DFT results

Calculations on a free-standing (100) film of 8 cation layers cut from tetragonal (P42/nmc) ZrO2 (indexed on a 3.6 × 3.6 × 5.2 Å cell, at +1.5% biaxial strain, bare) with PBEsol on r2SCAN+rVV10 geometries (remark: not checked against measurements; it may have no barrier to the lower form; only metastable) yield a specific surface energy (mean of both faces, relative to the equally strained crystal) of 1.6 J/m^2, a ΔE vs. unstrained bulk m-phase (P21/c) of 576.9 meV per cation and an unsigned vacuum potential jump ΔV_vac between opposite faces of 0.00 eV.
With LDA on r2SCAN+rVV10 geometries, we obtain for an isolated slab with 8 metal-atom layers built from bulk ferroelectric Pca21 HfO2 in the (101) orientation (polar axis ∥ c, biaxial strain ε = -1.5%, 1 × (OH⁻ on the +P face, H⁺ on the −P face) added per 35 Å² surface cell) (remark: not checked against measurements) a specific surface energy (mean of both faces, relative to the equally strained crystal and free H2O at 0 K) of 1.4 J/m^2, an energy relative to the bulk monoclinic (P21/c) phase without strain and free H2O at 0 K of 423.3 meV per cation and a bulk energy change from the unstrained monoclinic (P21/c) phase to the parent crystal at the slab's strain of 49.6 meV per cation.
With r2SCAN on r2SCAN+rVV10 geometries, we obtain for a free-standing (100) film of 6 cation layers cut from brookite (Pbca) TiO2 (indexed on a 9.2 × 5.4 × 5.1 Å cell, with 1 × (3 O replaced by 2 N) on each face per 28 Å² cell) (remark: not checked against measurements) a specific surface energy (mean of both faces, relative to the crystal and free NH3 and H2O at 0 K) of 3.8 J/m^2, an energy to replace 3 O of the bare film with 2 N, using NH3 and producing H2O (negative if favored) of 4.633 eV and an unsigned vacuum potential jump ΔV_vac between opposite faces of 0.00 eV.
With r2SCAN+rVV10, we obtain for an antipolar Pbca Hf0.5Zr0.5O2 (001) slab in vacuum (5 cation layers) (pristine surface, alternating planes of hafnium and zirconium, indexed using lattice parameters 10.0, 5.2 and 5.1 Å) (remark: not checked against measurements) a specific surface energy (mean of both faces) of 2.1 J/m^2, a ΔE_tot w.r.t. the bulk P21/c phase of 721.0 meV per cation, an energy of the parent bulk crystal relative to the bulk monoclinic (P21/c) phase of 22.0 meV per cation and an unsigned vacuum potential jump ΔV_vac between opposite faces of 0.00 eV.
Calculations on an unsupported slab model of β-Ga2O3(010) built from 10 cation layers of the C2/m crystal (Miller indices referred to a 12.2 × 3.0 × 5.8 Å cell, 3 HF adsorbed per 69 Å² surface cell on each side) with r2SCAN on r2SCAN+rVV10 geometries (remark: not checked against measurements) yield a specific surface energy (mean of both faces, relative to the crystal and free HF at 0 K) of 0.2 J/m^2, an energy relative to the bulk β (C2/m) phase and free HF at 0 K of 40.5 meV per cation and an average adsorption energy E_ads per HF molecule, referenced to the clean slab (negative if favourable) of -1.928 eV.
Calculations on a cubic AlN (100) slab model (rock salt, Fm-3m, 9 cation layers, no substrate) (pristine surface) with PBEsol on r2SCAN+rVV10 geometries (remark: not checked against measurements) yield a specific surface energy (mean of both faces) of 1.5 J/m^2, an energy difference ΔE relative to the bulk P63mc wurtzite polymorph of 377.2 meV per cation, an energy of the crystal that it was cut from relative to the bulk wurtzite (P63mc) phase of 207.2 meV per cation and an unsigned vacuum potential jump ΔV_vac between opposite faces of 0.00 eV.
Calculations on the (201) surface of NiSi (Pnma) (outer planes as cut: Si/Ni/Ni/Si at depths of 0.0/0.1/0.9/1.0 Å, axes: 5.2 × 3.4 × 5.6 Å) with rev-vdW-DF2 (remark: not checked against measurements) yield a specific surface energy of 2.3 J/m^2.